an O vacancy with 2 La in place of 2 Hf beside it near the interface of monoclinic HfO2(001) on amorphous SiO2, 0.7 Å into the monoclinic HfO2 from interface 1; HISS (remark: one site in one model; one charge is only metastable; the same calculation in HSE06 missed its lab check); transition level above valence band of monoclinic HfO2 (-2/-3) 6.64 eV